Simulation summary

Compound & Case & Functional & Remark & Core-level Zn 2p3/2 binding-energy shift (relative to the substrate's own line) [eV] \\
\hline
hydroxyl-terminated wurtzite ZnO(0001) with bridging OH at a surface density of 5.6 nm⁻² & surface Zn atom (bonded to 3 O, and to N of the adsorbate; 1.1 Å below the adsorbate-free surface's top heavy atom) beside the adsorbed product of the step O-H* + Ga(NMe2)3 → O-Ga(NMe2)2* + HNMe2, coverage 0.92 per nm² & HSE06 ΔSCF on r²SCAN+rVV10 geometries & its lab check passed, but had no case like this; the slab has an unscreened polarization field; the slab's own field lowers the top's lines by roughly 0.2 eV against the substrate's; the product may have lower forms; less sure, as electrons probably drifted into a level that the hole pulls down & 0.32 \\